Calculated properties

Calculations on orthorhombic Ta2VRh5 (Pbam) with r2SCAN meta-GGA yield a field gradient Vzz (Ta) of -2.63 ×10²¹ V/m², a field gradient's asymmetry (Ta) of 0.15, a quadrupole coupling size (Ta) of 202 MHz, a highest NQR line (Ta) of 43.1 MHz, a field gradient Vzz (V) of 3.07 ×10²¹ V/m² and a field gradient's asymmetry (V) of 0.31.
With r²SCAN+rVV10, we obtain for hexagonal Cs3TeSe (P-6) a distance to the next valence band of 0.01 eV.
Calculations on orthorhombic ZrAl2Si (Cmcm) with r2SCAN meta-GGA yield a states at the Fermi level per eV per atom of its element (Zr 4d) of 0.40, a states at the Fermi level per eV per atom of its element (Al 3p) of 0.11 and a states at the Fermi level per eV per atom of its element (Si 3p) of 0.21.
Calculations on hexagonal ScZr3Ti2 (P-62m) with r2SCAN meta-GGA yield an interband ε2 (3 eV) of 14 and an interband ε2 (5 eV) of 7.3.